r²SCAN+rVV10 gives the reaction Ge-S + HF → Ge-F + H-S of one molecule with one Ge-S bond in GeS2 glass (IS, molecule beside a single 2.35 Å bond chosen for low ETS, 2 S around the attacked Ge and 2 Ge around the leaving S, whose other bond lies at 83° to this one) (remark: a learned potential made the glass) a Ge–S distance (attacked atom to leaving atom) of 2.33 Å, a Ge(attacked)–F(molecule) distance of 3.50 Å, a distance of the transferred hydrogen atom from the molecule's fluorine atom of 0.97 Å and a d(S_leaving–H_transferred) of 3.41 Å.